RhCl(ads) on (Al,Rh)-terminated RhAl(110) with CH(ads) already present at 7.9 nm⁻², surface cell area 1.01 nm² by rev-vdW-DF2 (remark: the surface itself rearranges; the search may have missed a lower arrangement of the layer) -> shortest bond from adsorbate Rh to surface Al 2.38 Å, shortest bond from adsorbate Rh to surface Rh 2.70 Å, shortest bond from adsorbate Cl to surface Al 2.32 Å, Rh-Cl bond length within the adsorbate 2.43 Å